Simulation summary

According to r²SCAN, orthorhombic PdPtGa (space group Pnma, orthorhombic) has a Vzz(Pd) of -3.56 ×10²¹ V/m², a ηQ(Pd) of 0.60, a size of the Pd NMR quadrupolar coupling CQ of 56.9 MHz, a highest NQR transition frequency for Pd of 16.1 MHz, a Vzz(Ga) of 5.80 ×10²¹ V/m² and a ηQ(Ga) of 0.38.

According to r²SCAN, EuRh3Ge7 (space group R-3c) has a net magnetization of 0.0 μB/atom.

At the r²SCAN+rVV10 level, monoclinic Rb2MnU2S6 (space group C2/m, monoclinic) shows a Drude plasma energy ħΩ_p of 0.65 eV, a root-mean-square Fermi velocity of 1.55 ×10⁵ m/s, an interconnect figure of merit ρλ of 187 ×10⁻¹⁶ Ω m², a minimum plasma frequency of 0.06 eV, a maximum plasma frequency of 1.09 eV and a ρλ product along the best axis of 68.7 ×10⁻¹⁶ Ω m².

According to r²SCAN+rVV10 shifted to the HSE06 gap, Ca4P2Te (space group I-42d) has a no(589 nm) of 3.08 and a c-axis refractive index at 589 nm of 3.11.

According to r²SCAN, tetragonal Ti2TaSi2 (space group P4/mbm, tetragonal) has an interband contribution to ε2 at 0.5 eV of 59, an interband contribution to ε2 at 0.75 eV of 33, an interband contribution to ε2 at 1 eV of 34, an interband contribution to ε2 at 1.25 eV of 31, an interband contribution to ε2 at 1.5 eV of 25 and an interband contribution to ε2 at 2 eV of 18.

At the r²SCAN level, monoclinic ScPt2Zn2 (space group P2_1/m, monoclinic) shows a Sc 3d partial density of states at the Fermi level per eV per Sc atom of 0.62, a Pt 5d partial density of states at the Fermi level per eV per Pt atom of 0.18 and a Zn 3d partial density of states at the Fermi level per eV per Zn atom of 0.008.

According to r²SCAN, rhombohedral SrAu4In2Al (space group R-3m, rhombohedral) has a real permittivity ε′ at 633 nm of -11 and an imaginary permittivity ε″ at 633 nm of 23.

According to r²SCAN, Sc2Nb2C3 (space group C2/m) has a size of the Nb NMR quadrupolar coupling CQ of 105 MHz and a highest NQR transition frequency for Nb of 17.1 MHz.

At the r²SCAN+rVV10 level, orthorhombic NaRe2O2Cl6 (space group Immm, orthorhombic) shows an interband contribution to ε2 at 0.5 eV of 0.10, an interband contribution to ε2 at 0.75 eV of 1.6, an interband contribution to ε2 at 1 eV of 1.9, an interband contribution to ε2 at 1.25 eV of 0.11, an interband contribution to ε2 at 1.5 eV of 0.07 and an interband contribution to ε2 at 2 eV of 0.20.

At the HSE06 level, rhombohedral LiPu3Br8 (space group R-3m, rhombohedral) shows a calculated bandgap of 0.0 eV.

According to r²SCAN shifted to the HSE06 gap, Ba2AgF8 (space group Immm) has a RI (long-wavelength limit) of 1.76, an electronic part of the relative permittivity (εel) of 3.10, a n(589 nm) of 1.84, a long-wavelength birefringence of 0.338, a birefringence Δn at 589 nm of 0.406 and a V-number of 11.

According to r²SCAN, orthorhombic Yb2Cu2Al (space group Immm, orthorhombic) has a calculated band gap in the presence of spin-orbit coupling of 0.00 eV.